| Formula | Space group | System | Functional | Remark | Highest zone-center phonon frequency [cm⁻¹] |
|---|---|---|---|---|---|
| In4P2AsSb | R3m | - | r²SCAN | without LO-TO splitting | 319 |
| silver cadmium lead oxide (Ag2CdPbO4) | I-42m, no. 121 | - | SevenNet-0 (machine-learned potential) | without LO-TO splitting | 457 |
| GeCl4 (tetrachlorogermane) | C2/c, no. 15 | under 3 GPa | rVV10 | without LO-TO splitting | 433 |
| Ga1 In2 N1 Sb2 | P3m1, no. 156 | - | PBEsol | without LO-TO splitting | 514 |